{"formula": "O vacancy near the interface of monoclinic HfO2(001) on amorphous SiO2", "case": "0.2 Å into the monoclinic HfO2 from interface 1, at a site bonded to 2 Hf + 1 Si", "xc": "TASK", "remark": "one site in one model; one charge is only metastable; the defect moves or rebonds away from this site; the same calculation in HSE06 missed its lab check", "E(+2/+1) − E_v, m-HfO2 [eV]": 6.78}